Ir4MgCd2Si (space group #38)
functional: LDA
electronic DOS in a window of about ±0.4 eV centered on the Fermi energy: 0.463 states/eV per atom

V4C3 (space group #65), neutral point defect Va_C (site 1 of 2), 28-atom simulation cell
functional: PBEsol
electronic DOS in a window of about ±0.4 eV centered on the Fermi energy: 0.650 states/eV per atom